{"formula": "full-Heusler MnFe₂Si", "case": "-2% biaxial strain in the (001) plane", "xc": "DFT-LDA", "mL (most magnetic element) [μB]": 0.012, "total energy per atom referenced to zero strain [meV atom⁻¹]": 2.390, "mean in-plane stress σ∥ (positive = tensile) [GPa]": -2.794}
{"formula": "ScHfIrCo", "sg": "F4̄3m", "case": "-2% biaxial strain in the (110) plane", "xc": "GGA-PBEsol", "mL (most magnetic element) [μB]": 0.038, "total energy per atom referenced to zero strain [meV atom⁻¹]": 11.09, "mean in-plane stress σ∥ (positive = tensile) [GPa]": -5.758}